Simulation summary

r2SCAN+U gives LiPbNpCl6 (P-31c, trigonal) a main component V_zz of the EFG tensor at Li of -0.022 ×10²¹ V/m², a lithium electric field gradient (EFG) asymmetry parameter of 0.00, an absolute value of the nuclear quadrupole coupling constant of lithium of 0.022 MHz, a highest NQR transition frequency for Li of 0.011 MHz, a main component V_zz of the EFG tensor at Pb of -0.32 ×10²¹ V/m² and a lead electric field gradient (EFG) asymmetry parameter of 0.00. DFT-r2SCAN gives Hf2NbVGe2 (Immm, orthorhombic) a main component V_zz of the EFG tensor at Ge of 2.52 ×10²¹ V/m², a germanium electric field gradient (EFG) asymmetry parameter of 0.19, an absolute value of the nuclear quadrupole coupling constant of germanium of 11.9 MHz and a highest NQR transition frequency for Ge of 1.98 MHz.